With mBEEF, we obtain for O2 Pb1 Sn1 (Pmmn) (same cell size and shape as BaSnO2) a median photon energy of the optical transitions of 4.648 eV.

With rev-vdW-DF2, we obtain for downeyite (selenium(IV) oxide) a median photon energy of the optical transitions of 6.199 eV.

Calculations on β-GaSe (P63/mmc) with rev-vdW-DF2 yield a median photon energy of the optical transitions of 4.313 eV.

Calculations on Sn3GeTe4 (P2/c) (+1.5% uniaxial strain along [001]) with r2SCAN yield a median photon energy of the optical transitions of 1.565 eV, an energy relative to the unstrained structure of 1.163 meV atom⁻¹ and a uniaxial stress σ (positive in tension) of 0.853 GPa.

With r2SCAN, we obtain for Cu1 F1 Se1 Sr1 (P4/nmm) (+1.5% (001) biaxial strain) a median photon energy of the optical transitions of 6.008 eV, an energy relative to the unstrained structure of 2.377 meV atom⁻¹ and an avg. in-plane stress (+ = tension) of 1.456 GPa.

With MGGAC, we obtain for As4 S3 Se2 (C2/c) (uniaxial strain ε = -2.4% along [100]) a median photon energy of the optical transitions of 4.854 eV.

With PBEsol, we obtain for Ca2AlBiO6 (R3) a median photon energy of the optical transitions of 7.134 eV and a hole eff. mass (directional harmonic avg.) of 1.924 mₑ.

Calculations on silver aluminum diselenide (P-4m2) (+1.5% (001) biaxial strain) with PBEsol yield a median photon energy of the optical transitions of 4.759 eV, an energy relative to the unstrained structure of 1.808 meV atom⁻¹ and an avg. in-plane stress (+ = tension) of 0.847 GPa.

With evGW@r2SCAN, we obtain for Al2F3 (C2/m) (on the lattice of In2F3) a median photon energy of the optical transitions of 3.678 eV.

Calculations on Al1 Ga4 N8 Sc1 Y2 (Amm2) with PBEsol yield a median photon energy of the optical transitions of 5.788 eV.

With revTPSS, we obtain for Ge3 Se1 Te2 (I4/mmm) a median photon energy of the optical transitions of 1.242 eV.

Calculations on Be1 Cd2 Te3 (Cmc2_1) with r2SCAN yield a median photon energy of the optical transitions of 4.774 eV.

Calculations on Li2 Mg1 S4 Si1 (I-42m) with PBEsol yield a median photon energy of the optical transitions of 7.008 eV.

Calculations on Ag4 Al2 Ga1 In1 S8 (Amm2) with r2SCAN yield a median photon energy of the optical transitions of 6.400 eV.

With r2SCAN, we obtain for Ag1 Al1 Se4 Ti1 (I-4) a median photon energy of the optical transitions of 3.741 eV.

With HSE06, we obtain for α-trilithium nitride a median photon energy of the optical transitions of 4.962 eV and a ΔE (vs. Pm-3m phase) of -6.12 meV atom⁻¹.

Calculations on I2 Sr2 Te1 (P-3m1) with HSE06+BSE yield a median photon energy of the optical transitions of 5.574 eV.

With r2SCAN, we obtain for krypton (Fm-3m) (at p = 4 GPa) a median photon energy of the optical transitions of 13.37 eV.

With r2SCAN, we obtain for MgGa2Te4 (Fmm2) a median photon energy of the optical transitions of 4.476 eV.

With r2SCAN, we obtain for Cs2 F1 H5 Sn1 (I4mm) (same cell size and shape as Rb2SnH5F) a median photon energy of the optical transitions of 8.638 eV.

With rev-vdW-DF2, we obtain for O4 S3 Te1 Ti4 (I4mm) (same cell size and shape as Zr4O4TeS3) a median photon energy of the optical transitions of 1.956 eV.

With mBJ, we obtain for O12 Pb1 Sn1 Sr8 (R-3) (uniaxial strain ε = +2% along [11-20]) a median photon energy of the optical transitions of 9.511 eV.

Calculations on CaCu2GeSe4 (I-4) with PBEsol yield a median photon energy of the optical transitions of 1.976 eV.

With B1WC, we obtain for silver indium ditelluride (Pna2_1) a median photon energy of the optical transitions of 4.409 eV.

Calculations on BiCl3 (Pmmn) with rev-vdW-DF2 yield a median photon energy of the optical transitions of 5.197 eV.

With r2SCAN, we obtain for double perovskite Sr2AlTaO6 (Fm-3m) a median photon energy of the optical transitions of 9.747 eV.

With mBJ, we obtain for Hf2 Se8 Si1 Zr1 (P-42m) a median photon energy of the optical transitions of 3.867 eV.

With r2SCAN, we obtain for S5 Se2 Te1 Zn8 (P3m1) a median photon energy of the optical transitions of 6.190 eV.

With HSE06+BSE, we obtain for Ge1 Li1 Na1 O6 Te1 (R3) (same cell size and shape as NaLiTiTeO6) a median photon energy of the optical transitions of 9.125 eV.

With rev-vdW-DF2, we obtain for hafnium germanate (Cmmm) (-3.6% (100) biaxial strain) a median photon energy of the optical transitions of 9.367 eV, an energy relative to the unstrained structure of 52.91 meV atom⁻¹ and an avg. in-plane stress (+ = tension) of -22.39 GPa.

With r2SCAN, we obtain for Li8 O16 Se3 Te1 (P2) a median photon energy of the optical transitions of 10.03 eV.

With r2SCAN, we obtain for KMgBiCl6 (P312) (at 3 GPa) a median photon energy of the optical transitions of 9.105 eV.